Computed values

1. Cd3HgSe3S [Pm]: r2SCAN (remark: doubtful: it includes the strain energy of another functional's geometry) energy of mixing from Cd3HgSe4 and Cd3HgS4 in the Pm structure -0.702 meV/atom